Simulation summary

TiSiC2 [P-4m2]
functional: HSE
theoretical energy gap: 1.55 eV

InGaAlSbP$_4$ [Pm]
functional: r²SCAN
theoretical energy gap: 0.00 eV